Computed values

PdHf2Si2(100) surface [Immm], 7.6 Å film
functional: r2SCAN+SOC
calculated VBM–CBM gap: 0.00 eV